According to r2SCAN on r2SCAN+rVV10 geometries, an N atom (in C8H25N4Sn; bonded to H, 2 C and Sn; donating an H bond to O) of reacted Sn(NMe2)4 (turned into C8H25N4Sn (with H from the slab, on Hf and O)) on hydroxylated monoclinic HfO2(001) surface (7.6 bridging OH/nm²) (coverage 0.95 per nm²) (remark: other products may be lower) has a ground-state q_Bader(N) of -1.27 e, a final-state Bader charge of N, including the core-hole charge of -1.24 e and an increase in the adsorbate's Bader electron population with the core hole (an overestimate of the charge transfer) of 0.17. According to r2SCAN on r2SCAN+rVV10 geometries, an N atom (in C4H13N2Si; bonded to 2 C and Si) of the adsorbed product of the step O-H* + SiH(NMe2)3 → O-SiH(NMe2)2* + HNMe2 on wurtzite ZnO(10-10) hydroxylated to 3.0 terminal and 3.0 bridging OH plus 3.0 adsorbed H2O per nm² (coverage 0.75 per nm²) (remark: the product may have lower forms) has a ground-state q_Bader(N) of -1.59 e, a final-state Bader charge of N, including the core-hole charge of -1.34 e and an increase in the adsorbate's Bader electron population with the core hole (an overestimate of the charge transfer) of 0.11. At the r2SCAN on r2SCAN+rVV10 geometries level, an N atom (in C4H13N2Si; bonded to 2 H and Si; accepting an H bond from N) of the adsorbed product of the step N-SiH2(NHtBu)* + NH2 → N-SiH(NH2)(NHtBu)* + H (earlier: SiH2(NHtBu)2 binds at N-H and loses NHtBu as tBuNH2) on β-Si3N4 (0001) facet functionalized with NH2 at 6.0/nm² and NH at 6.0/nm² (coverage 0.67 per nm²) (remark: the product may have lower forms) shows a ground-state q_Bader(N) of -1.61 e, a final-state Bader charge of N, including the core-hole charge of -1.39 e and an increase in the adsorbate's Bader electron population with the core hole (an overestimate of the charge transfer) of 0.12. At the r2SCAN on r2SCAN+rVV10 geometries level, an N atom (bonded to C and W) of intact adsorbed W(NtBu)2(NMe2)2 on bare MgO(100) (coverage 0.57 per nm²) shows a ground-state q_Bader(N) of -1.19 e.